Calculated properties

Within HSE06 on r2SCAN geometries, an In atom (bonded to 5 O; 2.72 Å from the defect) at interstitial H (charge -1; as H on metal; nearest metals In at 2.1 Å, In at 2.1 Å, Zn at 2.7 Å, Ga at 2.7 Å and In at 2.7 Å) in amorphous InGaZnO4 (remark: such values missed their lab check, which had only other elements; a learned potential made the glass; usually not the lowest form at this charge) is found to have a ¹¹⁵In C_Q of 159 MHz.